Calculated properties

Task: estimate the GLLB-SC result for CdAlInTe4 in I-4.
Answer: CBM effective mass 0.45 m_0